{"formula": "4H-carborundum", "case": "B_C-B_C pair, in its lowest form at each charge", "xc": "HSE06", "remark": "not checked against measurements", "V_rel (q = +1, EF = VBM) [Å3]": 8.5, "Ω_rel for q = +1 with EF at the conduction-band minimum [Å3]": 8.9, "change in formation energy per unit tensile biaxial strain in the (001) plane for charge state +1 with the Fermi level at the valence band maximum [meV/%]": -103, "lowest slope of formation energy vs. tensile strain among defect orientations, uniaxial stress along [100], charge +1, Fermi level at the valence band maximum [meV/%]": -97, "maximum strain derivative of the defect formation energy over orientations, uniaxial tension along [100], charge state +1, Fermi level at the VBM [meV/%]": 73}